Y4Co3Zn (Pmm2) | r2SCAN (remark: doubtful: it relaxed to a cell whose proportions differ from the given one's by over 8%) | density of electronic states g(E) within roughly 0.2 eV on either side of the Fermi level 0.691 states/eV per atom | DOS spin polarization near E_F -24.73 % | maximum local spin moment 1.585 Bohr magnetons
InGa6N7 (R3m), -1.5% axial strain in the [1-100] direction | PET-OMAD-S+D3(BJ) (machine-learned potential) | volume per atom 11.7 Å³/atom
Bi2RuAlO6 (R-3m) | r2SCAN | calculated bandgap energy 0.00 eV
Ti2Co3NiAl10 (Amm2), under uniaxial strain of +1.6% in the [010] direction, other dimensions fixed | r2SCAN+rVV10 | density of electronic states g(E) within roughly 0.4 eV on either side of the Fermi level 0.431 states/eV per atom
TaRuPd4 (F-43m), on the lattice of TaRuNi4 | LDA | density of electronic states g(E) within roughly 0.2 eV on either side of the Fermi level 0.778 states/eV per atom
SrCaNI (P-6m2) | HSE06 | calculated E_g^dir 3.196 eV | isotropic shear modulus μ (Hill approximation) 29.59 GPa | E_VRH 73.97 GPa | energy relative to the R-3m phase -1.32 meV/atom | Poisson's ratio (Voigt–Reuss–Hill average) 0.250 | isotropic aggregate V_P 4.447 km s⁻¹
Pt2Ni3Sn4 (P3m1) | MACE-MPA-0 (machine-learned potential) | volume per atom 18.1 Å³/atom
HfTi3O8 (P422), lattice parameters set to HfZr3O8 values | DD-PBE0+SOC | calculated E_g^dir 3.083 eV | median energy of optical transitions 6.772 eV
VMnCoNi (Pmmm) | PBEsol (remark: doubtful) | lowest zone-center optical phonon frequency (negative if imaginary) 199.2 cm-1
GdKS2 (R-3m) | MS1 | maximum local spin moment 6.837 Bohr magnetons
Ca2MnSe3 (Cmcm), spins alternating (001) planes | GW (G0W0 from HSE06) | calculated E_g^dir 3.578 eV
NiPtF6 (R-3) | B3LYP | calculated bandgap energy 4.32 eV
Ba2CuAgSb2 (P-6m2), under uniaxial strain of +2% in the [11-20] direction, other dimensions fixed | HSE06 | calculated bandgap energy 0.42 eV
Zn6Hg2S6TeSe (Imm2), (001) plane strained biaxially by +1.6% | AM05 | orientationally averaged effective hole mass (harmonic average) 0.259 m_0
Sn2SeTe (Cm), -0.5% axial strain in the [100] direction | rev-vdW-DF2 | CBM effective mass 0.17 m_0
barium hexafluoronickelate(IV) (BaNiF6) (R-3m) | r2SCAN | volume per atom 13.4 Å³/atom